DFT results

monoclinic Zr3Ta4C7 (space group Cm), hafnium atom occupying a zirconium lattice site (Hf_{Zr}) (site 2 of 3), 1/9 substitution / PBEsol / substitutional energy -0.15 eV